With r²SCAN+D3(BJ), we obtain for a 2D form of tetradymite-type Bi₂Te₂Se (1 layer) a heat of formation of -0.28 eV atom⁻¹.
With PET-OMAD-S (machine-learned potential), we obtain for a 2D form of ordered Hf₀.₅Ti₀.₅Se₂ (space group C2/m, No. 12) (1 layer) (remark: doubtful: it includes the strain energy of another functional's geometry) a heat of formation of -1.20 eV atom⁻¹.